{"compound": "neodymium-doped tetragonal HfO2 (space group P42/nmc) with Nd on 6.25% of its cation sites and compensating vacancies on 1.56% of its O sites", "system": "lattice-matched to the polar phase's (111) plane under -2% biaxial strain, own minimum-energy orientation, cation disorder from a single Hf30Nd2O63 SQS", "method": "r²SCAN+rVV10", "remark": "not checked against measurements; the tetragonal cell is distorted, and is tetragonal only on average", "average high-frequency dielectric constant ε∞": 4.72}
{"compound": "Hf0.5Zr0.5O2 in the monoclinic P21/c phase", "system": "0 GPa, Hf16Zr16O64 quasirandom supercell, single configuration", "method": "r²SCAN+rVV10", "remark": "not checked against measurements", "average high-frequency dielectric constant ε∞": 4.74}
{"compound": "germanium-doped Hf0.25Zr0.75O2 in the polar Pca2_1 phase, Ge on 3.12% of cation sites", "system": "0 GPa, Zr24Hf7GeO64 quasirandom supercell, single configuration", "method": "DFT (PBEsol)", "remark": "not checked against measurements", "average high-frequency dielectric constant ε∞": 5.41}
{"compound": "polar orthorhombic HfO2 (space group 29) with cation-site Co at 6.25% and compensating O vacancies on 3.12% of the O sublattice", "system": "0 GPa, Hf30Co2O62 quasirandom supercell, single configuration", "method": "HSE06 hybrid DFT", "remark": "not checked against measurements", "average high-frequency dielectric constant ε∞": 4.35}
{"compound": "Ga- and Nb-codoped o-ZrO2 (Pca2₁), Ga at 6.25% and Nb at 6.25% of the cation sublattice", "system": "0 GPa, Zr28Ga2Nb2O64 quasirandom supercell, single configuration", "method": "r2SCAN meta-GGA", "remark": "not checked against measurements", "average high-frequency dielectric constant ε∞": 5.08}
{"compound": "Gd,Ga-codoped m-ZrO2 (P21/c), 3.12% Gd and 3.12% Ga per cation site, compensating V_O on 1.56% of O sites", "system": "0 GPa, Zr30GdGaO63 quasirandom supercell, single configuration", "method": "r²SCAN+rVV10", "remark": "not checked against measurements", "average high-frequency dielectric constant ε∞": 4.82}
{"compound": "tetragonal (P42/nmc) Hf0.5Zr0.5O2 with La on 3.12% of the cation sites, Ga on 3.12% of the cation sites and compensating vacancies on 1.56% of the O sites", "system": "stress-free, one quasi-random Hf15Zr15LaGaO63 cell", "method": "r2SCAN meta-GGA", "remark": "not checked against measurements; the tetragonal cell is distorted, and is tetragonal only on average; the cell is held, and may deform if free", "average high-frequency dielectric constant ε∞": 4.82}
{"compound": "barium-doped tetragonal ZrO2 (space group P42/nmc) with Ba on 6.25% of its cation sites and compensating vacancies on 3.12% of its O sites", "system": "lattice-matched to the polar phase's (001) plane under -2% biaxial strain, own minimum-energy orientation, cation disorder from a single Zr30Ba2O62 SQS", "method": "r2SCAN meta-GGA", "remark": "not checked against measurements; the tetragonal cell is distorted, and is tetragonal only on average", "average high-frequency dielectric constant ε∞": 4.95}
{"compound": "tetragonal (P42/nmc) HfO2 with Zr on 50% of the cation sites, the dopants occupying adjacent cation planes in turn, normal to the c axis of the polar phase", "system": "σ = 0, Hf16Zr16O64 supercell", "method": "r2SCAN meta-GGA", "remark": "not checked against measurements", "average high-frequency dielectric constant ε∞": 4.91}
{"compound": "monoclinic (P21/c) Hf0.5Zr0.5O2 with Ca on 6.25% of the cation sites and W on 6.25% of the cation sites", "system": "stress-free, one quasi-random Hf14Zr14Ca2W2O64 cell", "method": "r2SCAN meta-GGA", "remark": "not checked against measurements", "average high-frequency dielectric constant ε∞": 4.78}
{"compound": "germanium-doped Hf0.5Zr0.5O2 in the polar Pca2_1 phase, Ge on 9.38% of cation sites", "system": "0 GPa, Zr15Hf14Ge3O64 quasirandom supercell, single configuration", "method": "HSE06 hybrid DFT", "remark": "not checked against measurements; the polar phase is strongly distorted", "average high-frequency dielectric constant ε∞": 4.48}
{"compound": "polar orthorhombic (Pca21) HfO2 with Y on 12.5% of the cation sites, Si on 6.25% of the cation sites and compensating vacancies on 3.12% of the O sites", "system": "stress-free, one quasi-random Hf26Y4Si2O62 cell", "method": "DFT-LDA", "remark": "not checked against measurements", "average high-frequency dielectric constant ε∞": 4.87}